[optB88-vdW//rev-vdW-DF2] surface reaction CH2CHCHCH2_ads → CH2CHCCH2_ads + H_ads on single-crystal Ru(10-15) (remark: not checked against measurements): reaction energy at infinite separation of the adsorbed species = 0.42 eV
[RPBE//rev-vdW-DF2] the reaction (CH3)3CNH* → (CH3)3CN* + H* on Mo(110) (remark: not checked against measurements): reaction energy at infinite separation of the adsorbed species = -1.04 eV
[r2SCAN+rVV10] amorphous SiO2 film surface with an areal OH density of 4.1/nm², reaction O-[C3H9Si]* + Ru(EtCp)2 → O-Ru(EtCp)* + [C3H9Si]EtCp (Ru(EtCp)2 = bis(ethylcyclopentadienyl)ruthenium) at a full inhibitor layer of (dimethylamino)trimethylsilane (bound by SiMe3(NMe2) + H* → SiC3H9* + C2H7N; 2.8 per nm²), less one molecule per cell,, 1.45 nm² of surface per supercell (remark: not checked against measurements; one patch of a glass that a learned potential made; the separated products may be too high; the slab has a lower form): ΔE, separated reactants → separated products = 3.73 eV